Calculated properties

| formula | space group | case | theory | remark | result |
|---|---|---|---|---|---|
| Ge4N4OS | Cm | +2% uniaxial strain along [010], other dimensions held | HSE06@PBE | - | computed electronic band gap 4.0 eV |
| rhombohedral NiClI | R3m, no. 160 | at 2 GPa | DFT-LDA | without LO-TO splitting | highest-frequency Γ mode without LO–TO splitting 241 cm^-1 |